First-principles data

According to r²SCAN + SOC, monoclinic C10H8BrN in P21/c has a valence spin splitting of 0.00 meV, a valence spin splitting coefficient α of 0.00 eV Å, a conduction spin splitting of 0.00 meV and a conduction spin splitting coefficient α of 0.00 eV Å.